[PBE+U] LiMnTiO4 (C2/c): highest spin moment of any atom = 3.830 μ_B
[LDA (VWN)] Mn6IrPd (P-6m2), ε_[0001] = +1.6%, uniaxial: DOS near E_F (about ±0.2 eV) = 0.798 states/eV per atom
[PBE] InGa3O6 (Cm), -3% strain along [001], no Poisson relaxation: mean nearest-neighbour distance = 1.918 angstrom, shortest center-to-vertex distance in the In coordination polyhedron = 2.000 angstrom, longest In–X distance (X = first-shell neighbor) = 2.042 angstrom
[PBEsol] TaNbP2 (Pmm2), -0.5% uniaxial strain along [100]: lattice constant a = 3.269 angstrom, unit cell dimension b = 3.323 angstrom, lattice constant c = 5.699 angstrom, density = 9.009 g/cm3, mean nearest-neighbour distance = 2.518 angstrom, shortest center-to-vertex distance in the P coordination polyhedron = 2.517 angstrom
[rev-vdW-DF2] WS3 (Pm-3m), biaxial ε_∥ = -2.4%, (111) plane (remark: doubtful): softest optical mode frequency at q = 0 (negative if unstable) = 62.34 cm^-1
[PBEsol] CdZn4S4Se (R3m), -3.6% uniaxial strain along [11-20]: atomic volume = 21 Å³ per atom
[SevenNet-0 (machine-learned potential)] W2MoN3 (Imm2), biaxially strained by +2.4% in the (001) plane, cell otherwise fixed: strain energy = 27.86 meV/atom, average in-plane stress (tensile positive) = 16.07 GPa
[PBEsol] Fe2CoNi (P4/mmm), -2.25% strain along [100], no Poisson relaxation: magnetization M = 1.7 μ_B/atom